Simulation summary

We ran r2SCAN meta-GGA on Y2MgPdO6 (P21/c) and found that its band gap pressure coefficient is 14.3 meV/GPa, its computed slope of Eg versus the natural logarithm of volume is -2.50 eV, its computed derivative of the smallest direct gap with respect to ln V is -2.50 eV and its K is 175 GPa.
We ran r²SCAN+rVV10 shifted to the HSE06 gap on CsCeAgS3 (Cmcm) and found that its na(589 nm) is 3.15, its index of refraction for b-polarized light (589 nm) is 2.43 and its c-axis refractive index at 589 nm is 3.38.
We ran r2SCAN meta-GGA on HNa2O5PZn (P21/c) and found that its band gap pressure coefficient is 49.9 meV/GPa, its computed slope of Eg versus the natural logarithm of volume is -2.81 eV, its computed derivative of the smallest direct gap with respect to ln V is -3.29 eV and its K is 56.3 GPa.
We ran r2SCAN meta-GGA on Au2CuGa (Amm2) and found that its absolute value of eQV_zz/h at the gallium nucleus is 14.7 MHz and its highest pure quadrupole resonance frequency of gallium is 8.26 MHz.
When C4H16Br3CeO4 (P-1) is calculated with r²SCAN+rVV10, the total magnetic moment per atom is 0.04 μB per atom.
When La5RuGa2 (Pbam) is calculated with r2SCAN meta-GGA, the (ρλ)_max (worst transport axis) is 30.8 ×10⁻¹⁶ Ω m².
We ran r²SCAN+rVV10 on Ac2NaSe6U (R3) and found that its 4p orbital population per Se atom (occupied states) is 4.5 and its normalized first moment of the occupied Se 4p projected density of states about the VBM is -1.58 eV.
When Br4Cl3SeY3 (P3m1) is calculated with r²SCAN+rVV10, the density-of-states mass of conduction electrons is 2.4 m_0, the Nc at 300 K is 9.5e+19 cm⁻³, the energy offset of the second conduction band from the first is 0.00 eV, the hole mass is 6.0 m_0, the mdh* is 7.9 m_0 and the Nv at 300 K is 5.6e+20 cm⁻³.